crystal & system & functional & remark & core-level Hf 4f binding-energy shift (relative to the mean line inside the amorphous HfO2 without the defect) [eV] \\
\hline
a-HfO2/a-Al2O3 stack & Hf atom (bonded to 6 O at 2.02 to 2.54 Å; 2.1 Å from the defect's centre; 4.7 Å into the amorphous HfO2 from the interface) at an O vacancy (charge +1; spin moment 1 μB; 3.1 Å into the amorphous HfO2 from the interface) in a stack & HSE06 ΔSCF & atoms' shifts narrowly missed their lab check; one small model of the interface; the mean of any spin-split line; includes a move of the unpaired electrons, which photoemission may not show; the frozen core made Hf's shifts 21% too large in test molecules & 0.20 \\